Calculated properties

MgO, B-F pair (B(Mg)–F(O)), minimum-energy configuration at every charge state | HSE06 (remark: not checked against measurements) | relaxation volume (charge +1, Fermi level at the valence band top): 3.1 Å³ | relaxation volume (charge +1, Fermi level at the conduction band bottom): 13.4 Å³
gaseous SnMe(OH)3⁺, doublet, cation of: trihydroxo(methyl)tin | ωB97X-D3(BJ) | Sn-C distance: 2.431 Å | Sn-O distance (center to ligand): 1.906 Å | C-Sn-O angle: 99 degrees | O-Sn-O angle: 118 degrees
TiN(111) terminated by a full O overlayer where the next N plane would sit, with one H per three O, reaction O-H* + MoCp2H2 → O-MoH(C5H5)2* + H2 (MoCp2H2 = bis(cyclopentadienyl)dihydridomolybdenum), in-plane cell area 0.93 nm² | rev-vdW-DF2//r2SCAN+rVV10 (remark: r2SCAN+rVV10 missed its lab check on barriers; from a constrained structure, not a true saddle) | activation barrier (from the adsorbed state): 1.20 eV | transition-state energy (relative to the separated reactants): 0.23 eV
hydroxylated m-ZrO₂(-111) surface (4.5 bridging OH/nm²), reaction RuCp2 → Ru(C5H5)* + C5H5* (RuCp2 = bis(cyclopentadienyl)ruthenium), in-plane cell area 1.33 nm² | optB88-vdW//r2SCAN+rVV10 (remark: not checked against measurements) | reaction energy (from the separated reactants to the adsorbed products, with the surface annealed): 0.42 eV
Si(100) (2×1) surface with two H per dimer, one on each dimer atom, reaction Si-H* + MoOCl4 → Si-MoOCl3* + HCl (ligand exchange on a hydrogen-ended surface), in-plane supercell area 1.18 nm² | HSE06-D3(BJ)//r2SCAN+rVV10 (remark: not checked against measurements; a more strongly bound state lies off this path; its electronic state is in doubt) | adsorption energy before reaction (negative if bound): -0.87 eV
monolayer 1T-HfS₂ (free-standing) containing O₂_S | rev-vdW-DF2 (remark: such values missed their lab check) | transition level above valence band (0/-2): 0.90 eV | transition level below conduction band (0/-2): 0.33 eV | transition level relative to the vacuum level (0/-2): -5.62 eV
gas-phase dissociation Ta(O)Me2⁺ → Ta(O)Me⁺ + CH3 | ωB97M-V//ωB97X-D3(BJ) (remark: not checked against measurements) | dissociation energy at 0 K: 3.40 eV
Ta(CO)₄* dissociation to Ta(CO)₃* + CO* on Al₃Ta(110)-Al | optB88-vdW//rev-vdW-DF2 (remark: this method puts whole depositions too far uphill) | reaction energy (each species adsorbed separately): 0.18 eV
gas-phase dissociative electron attachment e⁻ + Ph → C6H4⁻ (SMILES c1ccccc#1) + H, parent molecule: phenyl radical | B2GP-PLYP-D3(BJ)//ωB97X-D3(BJ) (remark: not checked against measurements) | thermochemical threshold energy at 0 K: 2.84 eV
Ni substituting for Al at the Σ5 (310)[001] symmetric tilt grain boundary in CsCl-type NiAl, 1.29 solute atoms per nm² | r2SCAN + Landauer transport (remark: this method missed its lab check on pure metals' clean boundaries; may not be converged) | specific resistance added to the clean boundary's: -0.017 fΩ m² | specific resistance: 0.557 fΩ m² | mean electron reflection probability: 35.8 % | Landauer conductance per area: 0.6426 ×10¹⁵ S/m²
InGaZnO₄ with an amorphous structure, O atom (bonded to 1 In and 2 Ga; 3.03 Å from the defect) at an O vacancy holding one H (charge +1; as H on metal; the missing O was bonded to 3 In and 1 Ga; nearest metals In at 1.9 Å, In at 2.1 Å, Ga at 2.4 Å, In at 2.4 Å and Ga at 3.3 Å) | r2SCAN (remark: not checked against measurements; a learned potential made the glass; includes a lasting rearrangement of the glass; without the cell's charged background, about 0.2 eV higher per unit of positive charge; with the core hole its sign may differ) | initial-state O 1s binding-energy shift (relative to its element's mean in the defect-free film): 0.20 eV | initial-state O 1s binding-energy shift (relative to the same atom without the defect): 0.51 eV
bare W(110) surface, ordered monolayer of the thiol C11H22S (R-SH → RS* + ½ H2, R = undec-10-enyl), packing density 3.54 molecules/nm², 1 per supercell | rev-vdW-DF2 (remark: this kind of calculation missed its lab check) | monolayer thickness (from the uncoated surface's top atom to the molecules', not counting H): 11.2 Å
Al (Fm-3m, no. 225), isotropic in-plane tensile strain, (100) orientation, out-of-plane lattice spacing optimized | r2SCAN | volume change (at 9.5% biaxial strain): 8.4 % | volume change (at 10% biaxial strain): 8.0 %
m-HfO₂, substitutional As on the O site (As(O)), 3-fold Hf-coordinated O site, mean distance 2.08 Å, total magnetic moment 0 μB for q = +5 and 1 μB for q = +4, metastable configuration for q = +4 | DD-r2SCAN + one-dimensional multiphonon theory with HSE06 coupling (remark: it has rearranged away from the named sites; one charge is never the lowest (negative U); the host also self-traps holes; the repulsion is overstated; such values missed their lab check badly, and real capture can be far faster) | direct multiphonon capture cross-section at 300 K (hole capture at charge +4): 1.4e-24 cm²
aqueous Si–O cleavage reaction between NH₂OH (reacting at its O site) and Si(OH)₂F-OSi(OH)₃ (a molecular model of SiO₂), 3 added explicit waters, c(etchant) = 1 mol/L, associative path instead of the lowest path located | PBE0-D3(BJ)/SMD//B3LYP-D4 (remark: this method missed its lab check) | Gibbs energy barrier at 25 °C (largest rise from the reactants or any minimum reached first): 74.1 kJ/mol
MoCl₅/diamond(100)-(2×1) with one H on every dimer atom, not dissociated, surface concentration 0.99E14 cm-2 | r2SCAN+rVV10 (remark: not checked against measurements; the gap nearly closes, so it's sensitive to the cell and method) | adsorption energy (negative if bound): -0.75 eV
CH3CH2CH3 adsorbed on Ni/Si-terminated NiSi(111) | detailed balance with unit sticking on r2SCAN+rVV10//rev-vdW-DF2 (remark: the same calculation in rev-vdW-DF2 missed its lab check on binding energies) | log10 of the desorption rate constant in s⁻¹ (200 °C): 11.6 | log10 of the desorption rate constant in s⁻¹ (300 °C): 12.1 | log10 of the desorption rate constant in s⁻¹ (400 °C): 12.4
the gas-phase dissociative ionization e⁻ + BHI → BI + H⁺ + 2 e⁻ | CCSD(T)//ωB97X-D3(BJ) (remark: not checked against measurements) | thermochemical threshold energy at 0 K: 16.40 eV
TiN(111)/Cu(111) contact (Ti-terminated rock-salt TiN, fcc Cu), bottom layer named first, 9:13 surface-cell coincidence, residual strain ≤ 0.8%, close-packed rows at 14° to those of the preceding crystal | PBEsol + Landauer transport (remark: the same calculation in r2SCAN missed its lab check on sharp joins of pure metals; an idealized interface) | specific resistance: 1.51 fΩ m² | mean electron reflection probability (incident from the lower TiN): 67.6 % | mean electron reflection probability (incident from the upper Cu): 61.6 % | Landauer conductance per area: 0.4281 ×10¹⁵ S/m²
amorphous Ga2O3, Ga atom (bonded to 4 O; 3.50 Å from the defect) at interstitial H (charge +1; as a hydroxyl; nearest metals Ga at 2.4 Å, Ga at 2.4 Å, Ga at 2.7 Å, Ga at 2.7 Å and Ga at 2.7 Å) | r2SCAN (remark: such values missed their lab check; a learned potential made the glass) | quadrupole coupling C_Q of ⁷¹Ga: -20.1 MHz | field-gradient asymmetry η: 0.38
the gas-phase abstraction IrH(CO)4 + H → Ir(CO)4 + H2 | ωB97M-V//ωB97X-D3(BJ) | Eckart tunneling factor at the highest transition state (100 °C): 1.2 | Eckart tunneling factor at the highest transition state (200 °C): 1.1 | Eckart tunneling factor at the highest transition state (300 °C): 1.1 | Eckart tunneling factor at the highest transition state (400 °C): 1
a-SiO₂ surface, OH coverage 4.1 nm⁻², reaction O-SiH2(NHtBu)* + H2O → O-SiH2(OH)* + tBuNH2 (co-reactant's ligand exchange; following O-H* + SiH2(NHtBu)2 → O-SiH2(NHtBu)* + tBuNH2; the grafted Si is bonded to one O of the surface), in-plane supercell area 1.45 nm² | transition-state theory on HSE06-D3(BJ)//r2SCAN+rVV10 (remark: r2SCAN+rVV10 missed its lab check on barriers; a higher saddle may lie on the way; one patch of a glass that a learned potential made) | log10 of the rate of crossing the barrier in s⁻¹ (from the gas at 1 Torr, per free site, 100 °C): 4.7 | log10 of the rate of crossing the barrier in s⁻¹ (from the gas at 1 Torr, per free site, 200 °C): 4.3 | log10 of the rate of crossing the barrier in s⁻¹ (from the gas at 1 Torr, per free site, 300 °C): 4.1 | log10 of the rate of crossing the barrier in s⁻¹ (from the gas at 1 Torr, per free site, 400 °C): 3.9 | log10 of the rate constant of crossing the barrier in s⁻¹ (from the adsorbed state, 100 °C): 9.9 | log10 of the rate constant of crossing the barrier in s⁻¹ (from the adsorbed state, 200 °C): 10.5
Ni2Si (Pnma), interstitial F, most stable site, F next to 1 Si and 3 Ni | r2SCAN (remark: rough, from a coarse k-mesh) | relaxation volume: 13.1 Å³
W in place of one Mo atom 2.5 Å below the Mo(111) surface | rev-vdW-DF2 (remark: this method missed its lab check on pure metals) | substitution energy (W taken from solid W, Mo returned to solid Mo): 0.03 eV | segregation energy (from the like site 5.2 Å deep, negative if this site is favored): 0.01 eV